r²SCAN+rVV10 run on MgV2O4(OH)4 [C2] finished: mean atomic volume = 9.6 Å3/atom
r2SCAN run on RbHf2S4 [P21/m] finished: mean atomic volume = 26.5 Å3/atom